Calculated properties

1. Sr2GaNbO6 [I4/m, #87], Nb_Ga center: r2SCAN with HSE06 band edges (remark: further charges may be stable) transition level above valence band (+2/+1) 3.99 eV, transition level below conduction band (+2/+1) 0.97 eV, transition level above valence band (+1/0) 4.11 eV, transition level below conduction band (+1/0) 0.85 eV, transition level above valence band (0/-1) 4.25 eV, transition level below conduction band (0/-1) 0.71 eV
2. SrCuAs [P63/mmc, #194], Gd_Sr center: r2SCAN with HSE06 band edges (remark: further charges may be stable; 4f levels left out) transition level above valence band (+1/0) 0.42 eV, transition level below conduction band (+1/0) 0.12 eV
3. Ag2HgSnTe2S2 [C2, #5], Gd_Hg center: r2SCAN+rVV10 with HSE06 band edges (remark: 4f levels left out) transition level above valence band (+1/0) 0.65 eV, transition level below conduction band (+1/0) 0.01 eV
4. HfTiO4 (hafnium titanate) [P-1, #2], Nb_Ti center: r2SCAN with HSE06 band edges transition level above valence band (+1/0) 4.13 eV, transition level below conduction band (+1/0) 0.79 eV
5. chalcopyrite cadmium silicon arsenide, Co_Cd center: hybrid DFT (HSE06) transition level above valence band (0/-1) 1.15 eV, transition level below conduction band (0/-1) 0.27 eV
6. Cu2HgSiTe2S2 [C2, #5], H_i center: hybrid DFT (HSE06) transition level above valence band (+1/-1) 0.88 eV, transition level below conduction band (+1/-1) 0.13 eV
7. stannite-type CuZn2InSe4, Cu_Zn center: DD-RSH-CAM transition level above valence band (+1/0) 0.39 eV, transition level below conduction band (+1/0) 1.61 eV, transition level above valence band (0/-1) 1.11 eV, transition level below conduction band (0/-1) 0.89 eV
8. Ir2S3 (iridium(III) sulfide) [Pbcn, #60], V_S center, on the 4c site with fractional coordinates (0, 0.55, 0.25): DD-RSH-CAM transition level above valence band (0/-1) 1.11 eV, transition level below conduction band (0/-1) 0.48 eV, transition level above valence band (-1/-2) 1.35 eV, transition level below conduction band (-1/-2) 0.24 eV
9. BaW2TeO9 [P21], W on Te's site: r2SCAN with HSE06 band edges transition level above valence band (-1/-2) 4.06 eV, transition level below conduction band (-1/-2) 0.55 eV
10. rhombohedral LAO [R-3c, #167], N_O-Mg_Al associate: DFT (r2SCAN) transition level above valence band (+4/+3) -0.34 eV, transition level above valence band (+3/+2) 0.48 eV, transition level above valence band (-1/-2) 1.53 eV
11. Lu6Ge4O17 [P2/c, #13], Sb_Ge center, 4g site at (0.28, 0.08, 0.23): DD-RSH-CAM transition level above valence band (+1/-1) 5.04 eV, transition level below conduction band (+1/-1) 2.13 eV
12. MgCdGe2As4 [I-4, #82], V_Ge center, Wyck. 2d, x/a = 0, y/b = 0.5, z/c = 0.75: hybrid DFT (HSE06) transition level above valence band (+2/0) 0.14 eV, transition level below conduction band (+2/0) 0.97 eV